DFT results

dhcp Co (P63/mmc), (0001) surface, 13.9 Å film
functional: MEAM (force field)
surface energy: 2.10 J/m²
lab value: Co (Fm-3m): mean surface energy 1.95 J/m² (solid-vapour, near melting point)

(0001) AlCoW surface (P3$_1$12), thickness t = 8.5 Å
functional: DFT (PBE)
remark: doubtful: it includes the strain energy of another functional's geometry
surface energy: 1.65 J/m²

YLuSe2F2(11-20) slab (R-3m), 4.0-Å-thick slab
functional: PET-MAD-S 1.6 (machine-learned potential)
surface energy: 0.52 J/m²

(001) Mo surface, thickness t = 11.1 Å
functional: DFT (r2SCAN)
remark: doubtful: it includes the strain energy of another functional's geometry
surface energy: 3.51 J/m²
lab value: Mo (Im-3m): mean surface energy 1.96 J/m² (solid at melting point)